Calculated properties

* YScPdPt in Amm2, #38, on the lattice of YScPdCu: r²SCAN+SOC electronic DOS in a window of about ±0.2 eV centered on the Fermi energy 0.653 states/eV per atom, average v<sub>F</sub> 4.104 10⁵ m/s